{"formula": "CoO2", "sg": "R-3m", "xc": "PBEsol+DMFT", "largest long-lived d-shell local moment in the paramagnetic state [Bohr magnetons]": 0.626, "instantaneous d-shell moment (maximum over sites) [Bohr magnetons]": 1.549, "QP mass enhancement": 1.845}